tetragonal LiFeBr₄ (I4̄), at the lattice parameters of LiFeCl₄; HSE06 hybrid DFT (remark: doubtful: it relaxed to a cell whose proportions differ from the given one's by over 8%); min. optical phonon freq. at Γ (imag. as negative): 42.13 cm⁻¹
rhombohedral GaAl₄N₂As₃ (R3m), -0.75% equibiaxial strain in (0001); PET-MAD-S 1.6 (machine-learned potential) (remark: without LO-TO splitting); highest optical phonon frequency at Γ: 729 cm⁻¹
titanite-type CaGe2O5 (C2/c), -2% biaxial strain in the (001) plane; r2SCAN meta-GGA (remark: without LO-TO splitting); highest optical phonon frequency at Γ: 894 cm⁻¹
rhombohedral ordered K₂S₀.₅Se₀.₅ (R3̄m); r2SCAN meta-GGA (remark: doubtful); m_h* (harmonic average over directions): 3.321 m0
trigonal Mg₂HgZn₃Te₆ (P3m1); DFT (PBEsol); theoretical smallest direct gap: 0.576 eV
orthorhombic Ir₂In₂B (Immm); PET-MAD-S 1.6 (machine-learned potential) (remark: without LO-TO splitting); highest optical phonon frequency at Γ: 619 cm⁻¹
trigonal Sn₂Ge₉Pb (P3m1); optB88-vdW; electronic DOS in a window of about ±0.4 eV centered on the Fermi energy: 0.135 states/eV per atom
Si3Ge2Sn (P3m1); DFT (PBEsol); elastic modulus C44: 40.89 GPa; ν (Hill average): 0.250; Vickers hardness predicted by an empirical model: 6.408 GPa; longitudinal sound velocity v_l (polycrystalline): 5.524 km/s; transverse sound velocity v_t of the polycrystalline aggregate: 3.187 km/s; θ_D^el: 370.1 K
tetragonal CuSi₂ (P4/mmm); r2SCAN meta-GGA; mean atomic volume: 13.9 Å³ per atom
CaGe (Cmcm); r2SCAN meta-GGA (remark: without LO-TO splitting); highest optical phonon frequency at Γ: 225 cm⁻¹
trigonal InAl₃N₃Sb (P3m1); rVV10; formation energy: -0.96 eV/atom
rhombohedral Sn₂ZrSiO₆ (R3); rVV10; m_h* (harmonic average over directions): 0.526 m0; G_VRH: 26.84 GPa; polycrystalline Young's modulus (Hill): 67.31 GPa; elastic modulus C11: 176.3 GPa; elastic modulus C12: 68.97 GPa
hexagonal Nd₂AuZnSi₂ (P6̄m2); r2SCAN meta-GGA; mean atomic volume: 22.6 Å³ per atom
CaCuTeF (P4/nmm), -0.75% biaxial strain in the (001) plane; HSE06 hybrid DFT; strain perpendicular to the (001) plane: 0.808 %
hexagonal Zr₂OS (P6₃/mmc); rSCAN (remark: doubtful: it includes the strain energy of another functional's geometry); formation energy: -2.11 eV/atom
tetragonal Zr₂MoAu (P4/mmm); HSEsol; electronic DOS in a window of about ±0.2 eV centered on the Fermi energy: 0.606 states/eV per atom; mean Fermi velocity ⟨v_F⟩: 4.690 10⁵ m/s